DFT results

## CdBe4S2Se3 (R3m)
DFT-r2SCAN results
hole effective mass mh* harmonically averaged over directions: 0.667 m₀

## Heusler ZrRu2Sn, +1% biaxial strain in the (001) plane
rev-vdW-DF2 results
volume per atom: 17.2 Å3/atom

## Y2ScInN4 (Pmmm), at 10 GPa
AK13 results
calculated electronic band gap: 1.46 eV

## Mg4ZnO5 (Immm), at 4 GPa
DFT-r2SCAN results
calculated Eg^dir: 4.569 eV

## Sn2Ge3S2Te3 (Cm), +1% uniaxial strain along [100], other dimensions held
DFT-HSE06 results
calculated electronic band gap: 0.76 eV

## WMoRhRu (Pmmm)
DFT-HSE06 results
enthalpy of formation: -0.10 eV per atom

## Hf2ZrAgN (P4/mmm)
DFT (LDA) results
electronic DOS in a window of about ±0.2 eV centered on the Fermi energy: 0.493 states/eV per atom

## Ag2Ga2STe3 (C2)
HISS+SOC results
calculated Eg^dir: 1.675 eV
hole effective mass mh* harmonically averaged over directions: 0.247 m₀
Voigt–Reuss–Hill shear modulus: 20.19 GPa
isotropic Young's modulus in the Voigt–Reuss–Hill (VRH) scheme: 53.49 GPa
VRH Poisson's ratio: 0.325
longitudinal wave speed cL in a polycrystal: 3.689 km s⁻¹

## Ni5CuAl4 (P4/mmm)
PET-OMat-S (machine-learned potential) results
lowest optical phonon frequency at Γ (imaginary shown as negative): 92.50 cm-1

## LaOsSi3 (I4mm), -2% biaxial strain in the (001) plane
DFT-HSE06 results
volume per atom: 17.7 Å3/atom

## MgZn2AsClI2 (Pm)
DFT-PBEsol results
lowest optical phonon frequency at Γ (imaginary shown as negative): 29.61 cm-1
average high-frequency dielectric constant: 5.386
direction-averaged n(0): 2.321

## Ba2Cu2MnO2Se2 (I4/mmm)
DFT-HSE06 results
volume per atom: 18.9 Å3/atom

## InGa3AlN5 (R3m), +1.6% biaxial strain in the (0001) plane, other dimensions held
PET-OMat-S (machine-learned potential) results
elastic strain energy: 7.369 meV atom⁻¹
mean in-plane stress (negative in compression): 5.766 GPa

## CdZnSeTe (R3m), +1.6% biaxial strain in the (10-10) plane
DFT-r2SCAN results
calculated Eg^dir: 1.005 eV

## V5RhAl2 (P-4m2)
DFT-r2SCAN results
remark: doubtful
ab-plane electron-phonon resistivity at 300 K: 80.56 μΩ-cm
c-axis resistivity due to electron-phonon scattering at 300 K: 163.5 μΩ-cm
electron-phonon coupling strength λ: 0.355
average distance an electron travels between collisions at 300 K: 3.444 nm

## AlSiCN (P3m1), -1.6% uniaxial strain along [11-20]
DFT-PBEsol results
elastic strain energy: 3.467 meV atom⁻¹
longitudinal stress in uniaxial tension (+) or compression (−): -6.625 GPa

## CsRb3Se2 (P-4m2), on the lattice of CsRb3S2
SevenNet-l3i5 (machine-learned potential) results
remark: without LO-TO splitting
highest phonon wavenumber at q = 0 (without LO–TO splitting): 113 cm-1

## FePt2In (P4/mmm)
HISS results
remark: not the ground state
calculated electronic band gap: 0.00 eV

## BaS3 (Aea2)
PET-OMAD-S (machine-learned potential) results
enthalpy of formation: -1.10 eV per atom

## AlIn3Se4 (Pm-3m)
r2SCAN+SOC results
enthalpy of formation: -0.47 eV per atom

## Ga4AlN2As3 (R3m)
HISS results
calculated electronic band gap: 0.00 eV

## TaNbV (Imma)
TPSS results
electronic DOS in a window of about ±0.4 eV centered on the Fermi energy: 1.085 states/eV per atom

## NbNiCo4 (F-43m)
DFT (LDA) results
electronic DOS in a window of about ±0.2 eV centered on the Fermi energy: 1.829 states/eV per atom
spin polarisation near the Fermi level: -61.54 %
maximum spin magnetic moment on a single atom: 0.783 μ_B

## half-Heusler TiIrAs (F-43m), at 2 GPa
HISS results
lowest optical phonon frequency at Γ (imaginary shown as negative): 222.1 cm-1